Calculated properties

Within RPBE, F on the O site (FO) (next to 1 Hf and 2 W) in ordered Hf0.5Ti0.5WO4 (No. 65) (1 out of 16) (remark: doubtful: it includes the strain energy of another functional's geometry) is found to have an energy of substitution of -0.33 eV.
Au on the Pd site (AuPd) in PdAs2 (No. 15) (1 out of 18) was studied in PBE (remark: doubtful: it includes the strain energy of another functional's geometry), where its energy of substitution equals 0.68 eV.